Relaxed structures from a DFT study of SiI2OC(CH3)(CHC(CH3)(O)) adsorbed on Ni/Si-terminated NiSi(010) (axes b < a < c)

They can include metastable forms and reference structures, such as a clean host or a free molecule. Learned potentials proposed many of the starting structures, and made any amorphous part.

A slab (C5H7I2Ni60O2Si61), relaxed in rev-vdW-DF2 with the first 48 atoms held:
137
Lattice="15.2252 0 0 -4.7476 11.3801 0 0 0 25" pbc="T T F"
Ni 6.304 1.151 6
Ni 13.917 1.151 6
Ni 0.941 2.584 6
Ni 8.554 2.584 6
Si 3.21 2.788 6
Si 10.822 2.788 6
Si -1.292 3.429 6
Si 6.32 3.429 6
Ni 2.184 4.944 6
Ni 9.797 4.944 6
Ni 4.434 6.378 6
Ni 12.046 6.378 6
Si -0.91 6.582 6
Si 6.702 6.582 6
Si 2.2 7.222 6
Si 9.813 7.222 6
Ni -1.936 8.738 6
Ni 5.677 8.738 6
Ni 0.314 10.171 6
Ni 7.926 10.171 6
Si 2.582 10.375 6
Si 10.195 10.375 6
Si -1.92 11.015 6
Si 5.693 11.015 6
Si 4.785 0.365 7.682
Si 12.397 0.365 7.682
Si 0.283 1.005 7.682
Si 7.895 1.005 7.682
Ni 2.552 1.209 7.682
Ni 10.164 1.209 7.682
Ni 4.801 2.643 7.682
Ni 12.414 2.643 7.682
Si 0.665 4.158 7.682
Si 8.277 4.158 7.682
Si 3.775 4.798 7.682
Si 11.388 4.798 7.682
Ni -1.569 5.003 7.682
Ni 6.044 5.003 7.682
Ni 0.681 6.436 7.682
Ni 8.294 6.436 7.682
Si 4.157 7.952 7.682
Si 11.77 7.952 7.682
Si -0.345 8.592 7.682
Si 7.268 8.592 7.682
Ni 1.924 8.796 7.682
Ni 9.537 8.796 7.682
Ni -3.439 10.229 7.682
Ni 4.174 10.229 7.682
Si 10.784 2.801 9.337
Si -1.272 3.418 9.337
Ni 9.776 4.941 9.342
Ni 4.434 6.353 9.342
Si -0.949 6.595 9.322
Si 6.71 6.583 9.345
Si 2.211 7.16 9.292
Si 9.811 7.209 9.339
Ni -1.956 8.752 9.334
Si 2.566 10.406 9.327
Si 5.714 10.991 9.33
Ni 6.278 1.15 9.357
Ni 13.929 1.147 9.352
Ni 0.953 2.573 9.369
Ni 8.52 2.58 9.444
Si 3.238 2.753 9.398
Si 6.292 3.413 9.36
Ni 2.181 4.901 9.36
Ni 12.02 6.367 9.373
Ni 5.684 8.722 9.39
Ni 0.289 10.194 9.376
Ni 7.937 10.163 9.387
Si 10.206 10.383 9.352
Si -1.912 11.037 9.371
Ni 1.885 8.779 10.863
Si 12.423 0.41 11.023
Si 7.865 0.907 11.031
Ni 10.195 1.158 11.016
Ni 12.398 2.669 10.962
Si 0.626 4.182 11.027
Ni -1.581 4.99 10.992
Ni 6.038 5.011 10.999
Ni 0.642 6.461 10.963
Si 4.08 7.972 10.96
Si 11.831 7.979 11.044
Si 7.315 8.538 11.05
Si -0.372 8.578 11.008
Ni 9.592 8.784 11.01
Ni -3.435 10.25 11.04
Ni 4.17 10.229 11.021
Si 0.31 1.02 11.068
Ni 2.598 1.192 11.108
Si 8.289 4.249 11.061
Si 3.772 4.796 11.054
Si 11.333 4.805 11.088
Ni 8.302 6.464 11.06
Si 4.893 0.402 11.151
Ni 4.798 2.663 11.185
Ni 8.59 2.514 12.425
Ni 2.103 5.017 12.547
Ni 4.306 6.426 12.498
Ni 5.626 8.64 12.488
Ni 7.949 10.131 12.495
Ni 13.883 1.158 12.588
Ni 0.853 2.613 12.595
Si 10.819 2.847 12.615
Si 6.451 3.416 12.632
Ni 12.093 6.337 12.573
Si 9.992 7.148 12.564
Ni -1.915 8.675 12.628
Ni 0.333 10.076 12.568
Si 5.823 10.882 12.583
Si 3.07 2.94 12.695
Si -1.291 3.445 12.687
Si 6.588 6.546 12.694
Si -0.871 6.62 12.692
Si 2.191 7.321 12.671
Si 2.583 10.187 12.67
Si 10.177 10.466 12.686
Si -1.822 10.924 12.681
Ni 6.481 1.044 12.837
Ni 9.742 4.886 12.804
O 6.404 4.205 14.117
C 6.988 5.501 14.354
Si 8.249 1.964 14.503
C 8.46 5.438 14.677
H 8.886 6.431 14.853
I 9.947 0.05 15.265
C 9.166 4.432 15.307
H 5.155 6.216 15.274
C 6.223 6.118 15.529
I 6.047 1.116 15.562
O 8.639 3.204 15.572
H 11.199 3.861 15.725
H 10.917 5.626 15.723
H 6.611 7.12 15.766
C 10.483 4.654 15.988
H 6.317 5.473 16.418
H 10.327 4.609 17.079

A slab (C5H7I2Ni60O2Si61), relaxed in rev-vdW-DF2 with the first 48 atoms held:
137
Lattice="15.2252 0 0 -4.7476 11.3801 0 0 0 25" pbc="T T F"
Ni 6.304 1.151 6
Ni 13.917 1.151 6
Ni 0.941 2.584 6
Ni 8.554 2.584 6
Si 3.21 2.788 6
Si 10.822 2.788 6
Si -1.292 3.429 6
Si 6.32 3.429 6
Ni 2.184 4.944 6
Ni 9.797 4.944 6
Ni 4.434 6.378 6
Ni 12.046 6.378 6
Si -0.91 6.582 6
Si 6.702 6.582 6
Si 2.2 7.222 6
Si 9.813 7.222 6
Ni -1.936 8.738 6
Ni 5.677 8.738 6
Ni 0.314 10.171 6
Ni 7.926 10.171 6
Si 2.582 10.375 6
Si 10.195 10.375 6
Si -1.92 11.015 6
Si 5.693 11.015 6
Si 4.785 0.365 7.682
Si 12.397 0.365 7.682
Si 0.283 1.005 7.682
Si 7.895 1.005 7.682
Ni 2.552 1.209 7.682
Ni 10.164 1.209 7.682
Ni 4.801 2.643 7.682
Ni 12.414 2.643 7.682
Si 0.665 4.158 7.682
Si 8.277 4.158 7.682
Si 3.775 4.798 7.682
Si 11.388 4.798 7.682
Ni -1.569 5.003 7.682
Ni 6.044 5.003 7.682
Ni 0.681 6.436 7.682
Ni 8.294 6.436 7.682
Si 4.157 7.952 7.682
Si 11.77 7.952 7.682
Si -0.345 8.592 7.682
Si 7.268 8.592 7.682
Ni 1.924 8.796 7.682
Ni 9.537 8.796 7.682
Ni -3.439 10.229 7.682
Ni 4.174 10.229 7.682
Si 3.121 2.886 9.219
Si 6.429 3.34 9.249
Si 10.069 10.459 9.234
Si -1.811 10.915 9.215
Ni 0.871 2.623 9.347
Si 6.635 6.665 9.278
Si 9.878 7.13 9.262
Ni 6.343 1.069 9.403
Ni 13.85 1.211 9.354
Ni 8.602 2.532 9.379
Si 10.878 2.734 9.418
Si -1.346 3.506 9.442
Ni 9.845 4.867 9.409
Ni 2.128 4.979 9.37
Ni 12.088 6.319 9.379
Ni 4.379 6.418 9.41
Si -0.873 6.526 9.409
Si 2.166 7.249 9.383
Ni -1.901 8.664 9.365
Ni 5.619 8.766 9.377
Ni 0.353 10.111 9.356
Ni 7.832 10.198 9.407
Si 2.616 10.334 9.373
Si 5.629 11.051 9.401
Ni 2.565 1.199 10.667
Ni 4.789 2.627 10.712
Ni -3.47 10.26 10.679
Ni 6.075 4.978 10.779
Ni 8.279 6.435 10.83
Ni 9.525 8.77 10.774
Si 0.313 0.962 10.925
Si 3.831 4.706 10.931
Si 11.71 7.992 10.931
Si 4.685 0.316 11.014
Si 8.245 4.138 11.041
Si 7.244 8.516 11.043
Si 12.505 0.415 11.147
Si 0.742 4.135 11.146
Ni 0.664 6.456 11.129
Ni 1.942 8.746 11.122
Ni 4.119 10.251 11.135
Si 7.87 1.088 11.196
Ni 10.177 1.185 11.177
Ni 12.412 2.687 11.21
Si 11.455 4.895 11.173
Si 4.202 7.971 11.203
Si -0.355 8.718 11.161
Ni -1.468 4.975 11.307
Ni 5.985 1.339 12.535
Ni 1.23 2.295 12.544
Ni 9.646 5.126 12.549
Ni 4.532 6.16 12.518
Ni -2.241 9.003 12.49
Ni 8.133 10.013 12.501
Si 2.233 10.563 12.546
Si 5.966 10.755 12.526
Ni 14.143 0.918 12.643
Si 10.578 3.024 12.608
Si 6.205 3.638 12.647
Ni 2.377 4.661 12.588
Si 6.854 6.425 12.631
Ni 11.991 6.564 12.61
Si 9.831 7.432 12.64
Si 10.474 10.198 12.622
Si -2.171 11.332 12.59
Si 3.541 2.633 12.654
Si -0.971 3.16 12.716
Si 2.292 6.946 12.709
Ni 8.339 2.676 12.78
Si -0.956 6.935 12.783
Ni 5.792 8.515 12.803
Ni -0.022 10.322 12.896
O 1.611 7.465 14.156
C 0.188 7.526 14.37
C -0.271 8.947 14.638
Si 3.014 10.358 14.712
H -1.362 9.011 14.752
C 0.397 10.009 15.233
I 8.619 1.323 15.349
H 0.143 5.589 15.349
I 4.836 8.712 15.363
H 4.921 0.739 15.637
C -0.13 6.632 15.574
O 1.715 9.91 15.647
H -1.366 11.216 15.575
H -1.203 6.666 15.816
C -0.314 11.163 15.882
H 0.447 6.965 16.452
H -0.261 11.031 16.976

A slab (C5H7I2Ni60O2Si61), relaxed in rev-vdW-DF2 with the first 48 atoms held:
137
Lattice="15.2252 0 0 -4.7476 11.3801 0 0 0 25" pbc="T T F"
Ni 6.304 1.151 6
Ni 13.917 1.151 6
Ni 0.941 2.584 6
Ni 8.554 2.584 6
Si 3.21 2.788 6
Si 10.822 2.788 6
Si -1.292 3.429 6
Si 6.32 3.429 6
Ni 2.184 4.944 6
Ni 9.797 4.944 6
Ni 4.434 6.378 6
Ni 12.046 6.378 6
Si -0.91 6.582 6
Si 6.702 6.582 6
Si 2.2 7.222 6
Si 9.813 7.222 6
Ni -1.936 8.738 6
Ni 5.677 8.738 6
Ni 0.314 10.171 6
Ni 7.926 10.171 6
Si 2.582 10.375 6
Si 10.195 10.375 6
Si -1.92 11.015 6
Si 5.693 11.015 6
Si 4.785 0.365 7.682
Si 12.397 0.365 7.682
Si 0.283 1.005 7.682
Si 7.895 1.005 7.682
Ni 2.552 1.209 7.682
Ni 10.164 1.209 7.682
Ni 4.801 2.643 7.682
Ni 12.414 2.643 7.682
Si 0.665 4.158 7.682
Si 8.277 4.158 7.682
Si 3.775 4.798 7.682
Si 11.388 4.798 7.682
Ni -1.569 5.003 7.682
Ni 6.044 5.003 7.682
Ni 0.681 6.436 7.682
Ni 8.294 6.436 7.682
Si 4.157 7.952 7.682
Si 11.77 7.952 7.682
Si -0.345 8.592 7.682
Si 7.268 8.592 7.682
Ni 1.924 8.796 7.682
Ni 9.537 8.796 7.682
Ni -3.439 10.229 7.682
Ni 4.174 10.229 7.682
Si 5.772 10.936 9.249
Si 10.768 2.847 9.28
Si -1.23 3.375 9.294
Si -0.978 6.624 9.297
Si 2.257 7.144 9.277
Ni 7.957 10.122 9.347
Si 2.511 10.444 9.26
Ni 13.953 1.098 9.395
Ni 6.26 1.195 9.375
Ni 0.99 2.556 9.373
Ni 8.502 2.617 9.38
Si 3.277 2.764 9.427
Si 6.271 3.48 9.413
Ni 2.218 4.893 9.377
Ni 9.752 4.958 9.368
Ni 4.464 6.334 9.358
Ni 11.989 6.394 9.406
Si 6.725 6.548 9.388
Si 9.776 7.22 9.362
Ni 5.693 8.669 9.376
Ni -1.985 8.751 9.37
Ni 0.265 10.193 9.353
Si 10.227 10.357 9.371
Si -1.946 11.029 9.377
Ni 10.195 1.183 10.786
Ni 1.93 8.782 10.792
Ni 4.162 10.23 10.781
Ni 12.413 2.628 10.852
Ni -1.565 4.981 10.901
Ni 0.654 6.451 10.876
Si 12.352 0.331 10.998
Si 7.941 0.929 10.952
Si 0.627 4.188 10.992
Si 11.405 4.727 10.994
Si 4.111 7.928 11.021
Si -0.329 8.569 10.98
Ni 9.527 8.776 11.024
Si 4.861 0.385 11.125
Si 0.328 1.003 11.101
Ni 2.603 1.175 11.129
Si 8.295 4.193 11.118
Si 3.82 4.901 11.141
Ni 8.253 6.486 11.119
Si 11.707 7.964 11.143
Si 7.245 8.665 11.13
Ni -3.457 10.233 11.112
Ni 4.814 2.698 11.233
Ni 6.097 5.03 11.184
Ni 13.814 1.185 12.486
Ni 8.724 2.41 12.457
Ni 2.044 5.067 12.535
Ni 12.053 6.257 12.527
Ni 5.431 8.95 12.535
Ni 0.486 10.022 12.535
Ni 6.476 0.963 12.606
Ni 0.81 2.641 12.577
Si 3.013 2.962 12.618
Si -1.343 3.467 12.643
Ni 9.886 4.765 12.607
Si -0.882 6.552 12.607
Si 2.105 7.395 12.618
Ni -1.878 8.612 12.569
Si 2.8 10.25 12.647
Si -1.698 10.832 12.634
Si 5.721 11.207 12.631
Si 10.979 2.694 12.662
Si 6.581 3.248 12.712
Ni 7.834 10.192 12.721
Si 10.06 10.434 12.687
Ni 4.269 6.494 12.779
Si 6.549 6.92 12.754
Si 9.839 7.067 12.763
O 10.373 9.651 14.127
C 8.899 7.776 14.327
C 8.927 9.318 14.297
C 7.525 7.057 14.464
Si 6.785 4.373 14.752
O 7.808 5.669 14.899
I 4.267 5.103 15.097
H 9.491 7.467 15.218
H 6.28 8.664 15.223
H 8.882 11.14 15.423
C 8.516 10.109 15.535
C 6.686 7.703 15.565
H 7.438 10.155 15.71
H 5.833 7.077 15.839
H 9.005 9.676 16.428
H 7.299 7.857 16.466
I 7.392 2.868 16.605

A slab (C5H7I2Ni60O2Si61), relaxed in rev-vdW-DF2 with the first 48 atoms held:
137
Lattice="15.2252 0 0 -4.7476 11.3801 0 0 0 25" pbc="T T F"
Ni 6.304 1.151 6
Ni 13.917 1.151 6
Ni 0.941 2.584 6
Ni 8.554 2.584 6
Si 3.21 2.788 6
Si 10.822 2.788 6
Si -1.292 3.429 6
Si 6.32 3.429 6
Ni 2.184 4.944 6
Ni 9.797 4.944 6
Ni 4.434 6.378 6
Ni 12.046 6.378 6
Si -0.91 6.582 6
Si 6.702 6.582 6
Si 2.2 7.222 6
Si 9.813 7.222 6
Ni -1.936 8.738 6
Ni 5.677 8.738 6
Ni 0.314 10.171 6
Ni 7.926 10.171 6
Si 2.582 10.375 6
Si 10.195 10.375 6
Si -1.92 11.015 6
Si 5.693 11.015 6
Si 4.785 0.365 7.682
Si 12.397 0.365 7.682
Si 0.283 1.005 7.682
Si 7.895 1.005 7.682
Ni 2.552 1.209 7.682
Ni 10.164 1.209 7.682
Ni 4.801 2.643 7.682
Ni 12.414 2.643 7.682
Si 0.665 4.158 7.682
Si 8.277 4.158 7.682
Si 3.775 4.798 7.682
Si 11.388 4.798 7.682
Ni -1.569 5.003 7.682
Ni 6.044 5.003 7.682
Ni 0.681 6.436 7.682
Ni 8.294 6.436 7.682
Si 4.157 7.952 7.682
Si 11.77 7.952 7.682
Si -0.345 8.592 7.682
Si 7.268 8.592 7.682
Ni 1.924 8.796 7.682
Ni 9.537 8.796 7.682
Ni -3.439 10.229 7.682
Ni 4.174 10.229 7.682
Si 3.107 2.882 9.234
Si 6.425 3.341 9.229
Si 6.626 6.652 9.248
Si 9.915 7.117 9.23
Si 10.111 10.48 9.245
Si -1.846 10.918 9.25
Ni 6.337 1.08 9.363
Ni 13.841 1.187 9.396
Ni 8.608 2.531 9.366
Ni 0.861 2.616 9.361
Si 10.889 2.747 9.42
Si -1.372 3.463 9.424
Ni 9.852 4.859 9.407
Ni 2.121 4.994 9.371
Ni 12.086 6.314 9.371
Ni 4.368 6.414 9.366
Si -0.865 6.511 9.422
Si 2.143 7.284 9.442
Ni -1.894 8.652 9.406
Ni 5.627 8.765 9.362
Ni 0.353 10.112 9.38
Ni 7.851 10.221 9.398
Si 2.608 10.316 9.39
Si 5.656 11.048 9.38
Ni 2.556 1.203 10.737
Ni 4.788 2.668 10.714
Ni 6.063 4.979 10.735
Ni 9.55 8.79 10.683
Ni 8.301 6.41 10.762
Ni -3.465 10.233 10.784
Si 4.716 0.405 10.933
Si 3.81 4.744 10.942
Si 7.314 8.508 10.927
Si 0.312 0.952 10.961
Si 8.228 4.12 11.006
Si 11.692 7.942 11.009
Si 7.879 1.057 11.122
Ni 10.179 1.19 11.122
Si 0.739 4.143 11.149
Si 4.227 7.962 11.148
Ni 4.156 10.257 11.088
Si 12.37 0.352 11.213
Ni -1.552 4.947 11.209
Si 11.366 4.912 11.232
Ni 0.656 6.441 11.209
Si -0.29 8.668 11.152
Ni 12.342 2.667 11.261
Ni 1.996 8.773 11.289
Ni 6.019 1.349 12.509
Ni 1.153 2.36 12.543
Ni 4.66 6.155 12.524
Ni -2.11 8.945 12.492
Ni 8.087 9.909 12.535
Ni 14.047 0.935 12.598
Si 3.476 2.637 12.632
Si 6.224 3.627 12.595
Ni 2.369 4.714 12.616
Si -1.209 6.824 12.571
Si 9.603 7.553 12.611
Ni 5.88 8.46 12.602
Ni 0.187 10.338 12.601
Si 10.388 10.27 12.634
Si -1.967 11.262 12.629
Ni 8.352 2.596 12.718
Si -1.028 3.17 12.652
Ni 9.457 5.197 12.683
Si 6.981 6.383 12.652
Si 2.476 6.961 12.683
Si 5.785 10.747 12.721
Si 10.559 3.002 12.774
Ni 11.764 6.575 12.799
Si 2.458 10.67 12.755
O 3.402 10.817 14.12
C 9.464 0.025 14.286
C 9.322 1.544 14.325
H 12.228 1.095 14.697
C 10.517 2.445 14.664
Si 9.745 5.006 14.878
H 8.462 1.817 14.966
C 11.797 1.922 15.284
H 12.537 2.736 15.311
I 12.042 6.179 15.439
O 10.02 3.497 15.513
H 5.09 9.679 15.512
C 5.236 10.768 15.581
H 6.302 10.954 15.747
H 11.623 1.584 16.317
H 4.664 11.141 16.446
I 8.149 6.027 16.49
